{"compound": "Al-doped tetragonal ZrO₂ (P42/nmc, 6.25% cation substitution, 1.56% of O sites vacant for charge compensation) with dopants sequentially filling adjacent cation planes perpendicular to the b axis of the polar phase", "system": "fully relaxed Zr₃₀Al₂O₆₃ supercell", "method": "r2SCAN+rVV10", "remark": "this method missed its lab check", "average clamped static dielectric constant": 34.4, "smallest eigenvalue of the static ε_r tensor at zero strain change": 24.8, "intermediate principal clamped static permittivity ε^S": 37.8, "largest principal static ε_r at constant strain": 40.5}
{"compound": "the third transition state in the aqueous cleavage of the Si-N bond of Si(NH2)(OH)2-NHSiH3 (a cluster model of silicon nitride) by water", "system": "3 further explicit waters, in pure water, associative path; at this point: H transfer", "method": "ωB97M-V/SMD//B3LYP-D4", "WBI of the Si–N bond to the leaving group": 0.40, "q_IAO(central Si) [e]": 1.82, "charge of the departing N atom in the intrinsic atomic orbital basis [e]": -0.93}
{"compound": "a-InGaZnO (In:Ga:Zn = 1:3:2)", "system": "O atom (neighbours Ga at 1.87 Å (which has 4 O), Ga at 1.87 Å (4 O), Ga at 1.88 Å (4 O)), defect-free, melt-quenched sample 4", "method": "HSE06 ΔSCF on r2SCAN geometries", "remark": "not checked against measurements; a learned potential made the glass", "O 1s core-level binding energy shift relative to the O average in the defect-free film [eV]": 0.79}
{"compound": "gas-phase reaction RhI3 → RhI2 + I", "method": "RPBE//PBE0-D3(BJ)", "remark": "not checked against measurements; a ground state's spin is unsure", "reaction enthalpy Δ_rH at T = 298 K [kJ/mol]": 158.3}
{"compound": "Cl guest atoms at the symmetric (112̄1)[11̄00] tilt boundary of hcp Ru", "system": "occupying Ru lattice sites, 2.39 solutes per nm²", "method": "r2SCAN + Landauer transport", "remark": "this method missed its lab check on pure metals' clean boundaries", "added area-specific resistance vs. the undoped boundary [fΩ m²]": 0.171, "resistance–area product (RA) [fΩ m²]": 0.567, "mean electron reflection probability [%]": 47.1, "Landauer conductance per unit area [×10¹⁵ S/m²]": 0.8297}
{"compound": "InGaZnO4", "space_group": "P2/m", "system": "Hf on In's site next to a vacancy of O, with its cations ordered, on the In site with 6 O neighbours at a mean 2.19 Å and the O site with 3 In + 1 Zn neighbours at a mean 2.12 Å, net spin 1 μB at charge +2 and 0 μB at charge +1, in a metastable form at charge +2", "method": "hybrid DFT (HSE06)", "remark": "one charge is never the lowest (negative U); the pair isn't bound at some charges; one vibration describes it poorly; such values missed their lab check", "Huang–Rhys factor in charge state +2, starting from the geometry of charge state +1": 59, "effective vibrational quantum ħΩ at charge +2 along the generalized coordinate Q between charge states +2 and +1 [meV]": 18, "Huang–Rhys factor in charge state +1, starting from the geometry of charge state +2": 43, "effective vibrational quantum ħΩ at charge +1 along the generalized coordinate Q between charge states +2 and +1 [meV]": 19, "PL band width W(0 K) for hole capture by the +1 state [eV]": 0.43}
{"compound": "amorphous In-Ga-Zn oxide (In:Ga:Zn = 2:1:3)", "system": "In atom (bonded to 5 O; to 6 O without the defect; 2.44 Å from the defect) at an O vacancy holding one H (charge +1; as H on metal; the missing O was bonded to 2 In and 2 Zn; nearest metals In at 1.9 Å, Zn at 1.9 Å, In at 2.4 Å, Zn at 2.4 Å and Zn at 3.7 Å)", "method": "DFT (r2SCAN)", "remark": "such values missed their lab check, which had only other elements; a learned potential made the glass", "QCC C_Q for In-115 [MHz]": -136, "EFG asymmetry parameter η": 0.29}
{"compound": "titanium atom replacing aluminum at the Σ3 [11̄0](112) symmetric tilt grain boundary in RuAl of CsCl type", "system": "Γ = 1/0.87 atoms/nm²", "method": "DFT (r2SCAN)", "remark": "not checked against measurements; the host has moments that may be an artifact", "change in Griffith work of interfacial separation per solute atom (Rice-Wang, negative if embrittling), solute at the energetically preferred site on either fracture surface [eV]": 0.05, "W_sep(segregated) − W_sep(clean), solute at the lowest-energy site on either fracture surface [J/m^2]": 0.01, "free-surface segregation energy ΔE_seg^FS in RuAl, relative to the solute on a substitutional bulk site, for the most stable site on either fracture surface (negative = segregation favored) [eV]": -0.04}
{"compound": "the aqueous equilibrium [Ru(H2O)6]³⁺ + C5H8NO2⁻ ⇌ [Ru(C5H8NO2)(H2O)4]²⁺ + 2 H2O", "system": "ligand, in any protonation state: L-prolinate", "method": "r2SCAN-D4/SMD//B3LYP-D4 with 12 explicit outer waters", "remark": "the same calculation in ωB97M-V/SMD missed its lab check; the method's mean absolute error on like measurements is 1.9 log units", "log10 of the complex formation constant at 25 °C": 15.7}
{"compound": "α-cristobalite SiO₂(101) surface with 2.4 OSi(CH3)3 and 2.4 OH groups per nm²", "system": "O atom (in N2O; bonded to N, and to Si of the surface) of reacted N2O (turned into CH3N2O (with CH3 from the slab, on Si)), adsorbate coverage of 0.61 per nm²", "method": "r2SCAN on r2SCAN+rVV10 geometries", "remark": "one of several forms of this termination; other products may be lower", "Bader charge on O in the ground state [e]": -0.99, "Bader atomic charge q(O) in the core-hole final state, hole charge counted [e]": -0.57, "adsorbate Bader electron gain in the core-hole state (overstates charge transfer)": 0.35}
{"compound": "gas-phase dissociative ionization e⁻ + SiMe3(NMe2) → SiMe3 + NMe2⁺ + 2 e⁻", "method": "CCSD(T)//ωB97X-D3(BJ)", "remark": "not checked against measurements; a ground state's spin is unsure; the ion is taken intact, though it has a lower isomer", "thermodynamic threshold (T = 0 K) [eV]": 13.07}
{"compound": "pristine (101̄0) face of AlN", "system": "ordered monolayer of the thiol C12H26S (R-SH → RS* + H*, R = dodecyl, H* on a surface anion), 2-molecule cell, 2.59 molecules/nm²", "method": "rev-vdW-DF2", "remark": "this kind of calculation missed its lab check; such tilts were far too large", "average chain tilt angle with respect to the surface normal [°]": 63}
{"compound": "surface reaction CH₃CH(CH₃)NC(CH₃)NC(CH₃)CH₃* + O* ⟶ CH₃CH(CH₃)NC(CH₃)NC(CH₂)CH₃* + OH* on the Cu(111) slab", "method": "harmonic transition-state theory on optB88-vdW//rev-vdW-DF2", "remark": "the same calculation in rev-vdW-DF2 missed its lab check on barriers", "log10 of the forward reaction rate per site in s⁻¹ at unit coverages and 200 °C": 13.0, "log10 of the forward reaction rate per site in s⁻¹ at unit coverages and 300 °C": 13.1, "log10 of the forward reaction rate per site in s⁻¹ at unit coverages and 400 °C": 13.1, "log10 of the backward rate constant in site⁻¹ s⁻¹ at 300 °C and unit coverages": 6.3}
{"compound": "aqueous cleavage of the Si-Cl bond of Si(OSiH3)(OH)2-Cl (a cluster model of SiO2 with leftover Cl) by water (helped by HF)", "system": "with 3 extra explicit water molecules and 1 M etchant, via an associative route", "method": "DLPNO-CCSD(T)/CBS//B3LYP-D4 plus ωB97M-V/SMD solvation", "remark": "this method missed its lab check; the change with temperature is unreliable", "log₁₀(k_TST/s⁻¹) per bond (80 °C, [etchant] = 1 M)": 3.1}
{"compound": "otherwise H-covered Si(001)-2×1", "system": "band of the symmetric stretch of H bonded to B and Si (mixed with the antisymmetric stretch of H bonded to B and Si; one mode per cell) at the reacting site after the step B2H6(g) → BH3* + BH3(g) (at the two atoms of one dimer (bare Si and bare Ge)), 2.4 nm² cell", "method": "r2SCAN+rVV10", "remark": "the product may have lower forms", "harmonic frequency [cm^-1]": 1719, "harmonic frequency ω of the deuterated analog (D for H) [cm^-1]": 1237}
{"compound": "Cl at the Σ11 (113)[1-10] symmetric tilt grain boundary in bcc Mo", "system": "1.01 solute atoms per nm²", "method": "DFT (r2SCAN)", "remark": "this method missed its lab check", "segregation energy at the most favorable segregation site, referenced to the lowest-energy bulk Mo site (negative means segregation is favorable) [eV]": -2.59}
{"compound": "*MoI₄ + *SiH₃ → *MoI₃ + *SiH₃I on Si-terminated Mo₃Si(110)", "method": "harmonic transition-state theory on optB88-vdW//rev-vdW-DF2", "remark": "the same calculation in rev-vdW-DF2 missed its lab check on barriers; only an estimate, as no saddle converged", "log10 of the backward rate constant in site⁻¹ s⁻¹ at 300 °C and unit coverages": -1.7}
{"compound": "amorphous HfO₂ bearing 6.7 OH groups per square nanometer", "system": "C atom (bonded to O and 2 C, and to O of the surface) of intact adsorbed acetone, adsorbate coverage of 0.84 per nm²", "method": "PBEsol ΔSCF on r2SCAN+rVV10 geometries", "remark": "not checked against measurements; one small patch, and a learned potential made the glass; a bond of the surface opens", "core-level C 1s binding-energy shift (relative to C bonded to O and 2 C in gaseous acetone) [eV]": -1.18}
{"compound": "amorphous HfF₄", "system": "reaction Hf* + 4 F* + 2 CH3OH(g) → Hf vacancy + HfF2(OCH3)2(g) + 2 HF(g) at a top Hf atom (originally bonded to 6 F), 1.39 nm² surface cell", "method": "ωB97M-V//r2SCAN+rVV10", "remark": "r2SCAN+rVV10 missed its lab check on which materials etch; one site of one small amorphous model", "overall reaction energy per removed atom [eV]": 3.80}
{"compound": "Al3Zr", "space_group": "I4/mmm", "system": "0.2 at.% excess Al, D023 structure", "method": "PBEsol + transition-state theory with r2SCAN vibrations", "remark": "the same calculation in r2SCAN missed its lab check on diffusion in compounds; a lower path may exist", "E_a of Al net-transport diffusivity (not tracer) at 300 °C, ∥ c [eV]": 3.23, "lg D of Al parallel to c at 100 °C, mass-transport diffusivity rather than tracer diffusivity, D in cm² s⁻¹": -43.7, "lg D of Al parallel to c at 300 °C, mass-transport diffusivity rather than tracer diffusivity, D in cm² s⁻¹": -28.5, "lg D of Al parallel to c at 400 °C, mass-transport diffusivity rather than tracer diffusivity, D in cm² s⁻¹": -24.3}
{"compound": "Zn2SnO4", "space_group": "P4122", "system": "interstitial Al, with the pure elements as reservoirs", "method": "rev-vdW-DF2 with HSE06 band edges", "remark": "a lower state may be missing; the guest may have taken a host atom's site; not checked against measurements", "formation energy with the Fermi level at midgap [eV]": -4.77, "lowest-formation-energy charge state at midgap [e]": 3}
{"compound": "a-InGaZnO (In:Ga:Zn = 2:2:1)", "system": "O atom (bonded to 3 Ga; 2.66 Å from the defect) at interstitial H (charge +1; as a hydroxyl; nearest metals Ga at 2.3 Å, Ga at 2.5 Å, Ga at 2.5 Å, In at 2.6 Å and Zn at 3.0 Å)", "method": "HSE06 on r2SCAN geometries", "remark": "such values missed their lab check; a learned potential made the glass", "¹⁷O quadrupolar coupling constant C_Q [MHz]": 5.76}
{"compound": "the reaction N2H4* → NH2NH* + H* on W(110)", "method": "rev-vdW-DF2", "remark": "this method missed its lab check", "E_a from the adsorbed reactant [eV]": 0.58, "saddle-point energy with respect to the gaseous reactant [eV]": -1.26}
{"compound": "an isolated pair of neutral Ga and Sb atoms", "system": "lowest electronic state found", "method": "scalar-relativistic r2SCAN", "highest occupied one-electron energy level at an internuclear separation of 2.2 Å [eV]": -5.15, "highest occupied one-electron energy level at an internuclear separation of 2.4 Å [eV]": -4.86}
{"compound": "amorphous ternary oxide containing indium and gallium in a mole ratio of 1 to 1", "system": "In atom (bonded to 5 O and 1 H; to 6 O without the defect; 1.95 Å from the defect) at an O vacancy holding two H (charge +2; as one H on metal and a hydroxyl; the missing O was bonded to 1 In and 2 Ga; nearest metals In at 2.0 Å, Ga at 2.2 Å, Ga at 2.2 Å, Ga at 3.2 Å and In at 3.3 Å)", "method": "LAK on r2SCAN geometries", "remark": "such values missed their lab check, which had only other elements; a learned potential made the glass; the structure isn't a minimum in HSE06", "QCC C_Q for In-115 [MHz]": 135}
{"compound": "zinc-blende boron phosphide", "space_group": "F4̄3m, No. 216", "system": "Zr_B center, charge state +1, off-center Zr, free-carrier scattering neglected, defect concentration 1×10²⁰ cm⁻³", "method": "r2SCAN + T-matrix and Boltzmann transport", "remark": "this method missed its lab check on dopants that give free carriers", "phonon thermal conductivity at 200 K [W/m-K]": 184, "phonon thermal conductivity at 400 K [W/m-K]": 96.1, "phonon thermal conductivity at 600 K [W/m-K]": 71.7}
{"compound": "F on O's site in amorphous In-Ga-Zn oxide (In:Ga:Zn = 4:2:3)", "system": "at an O site originally bonded to Ga at 1.85 Å, In at 2.09 Å, In at 2.14 Å", "method": "HISS", "remark": "a learned potential made the glass; not checked against measurements; one site in one model", "charge-state transition level (-/+) under the CBM [eV]": -0.32}
{"compound": "the reaction Ni(acac)2* → Ni(acac)* + acac* on Si-terminated NiSi2(111)", "system": "acac: acetylacetonate", "method": "RPBE//rev-vdW-DF2", "remark": "no saddle, and the path may rise further", "apparent barrier along the proposed path, referenced to the gas-phase reactant [eV]": 0.70}
{"compound": "aqueous cleavage of the Si-O bond of SiF-O at a corner of the cage Si4O6, whose other corners bear H (a cluster model of SiO2) by H3PO4", "system": "3 additional explicit water molecules, 1 M etchant, associative pathway, not the lowest path found", "method": "ωB97M-V/SMD//B3LYP-D4", "remark": "this method missed its lab check", "Δ‡G at 25 °C (greatest increase from the reactants or any preceding local minimum) [kJ/mol]": 38.8}
{"compound": "CH₃CH₂CH₂_ads → CH₃CHCH₂_ads + H_ads on silicon-terminated TaSi₂(101̄2)", "method": "r2SCAN+rVV10//rev-vdW-DF2", "remark": "the same calculation in rev-vdW-DF2 missed its lab check", "E_a from the adsorbed reactant [eV]": 1.13}
{"compound": "aqueous cleavage of the Si-H bond of Si(OSiH3)3-H (a cluster model of silicon's native oxide) by F⁻", "system": "with 3 extra explicit water molecules and 1 M etchant, via an associative route", "method": "ωB97M-V/SMD//B3LYP-D4", "remark": "this method missed its lab check; the change with temperature is unreliable", "Δ‡G at 80 °C (greatest increase from the reactants or any preceding local minimum) [kJ/mol]": 90.3, "log₁₀(k_TST/s⁻¹) per bond (80 °C, [etchant] = 1 M)": -0.5}
{"compound": "monoclinic P21/c Hf₀.₅Zr₀.₅O₂ with 18.8% cation-site Fe doping and 4.69% of O sites vacant for charge compensation", "system": "fully relaxed, single Hf₁₃Zr₁₃Fe₆O₆₁ SQS", "method": "r2SCAN+rVV10", "remark": "not checked against measurements; an electronic state is unsure", "shortest pseudocubic lattice parameter [Å]": 5.109, "second-longest pseudocubic lattice parameter [Å]": 5.132, "long-axis lattice parameter of the pseudocubic cell [Å]": 5.276}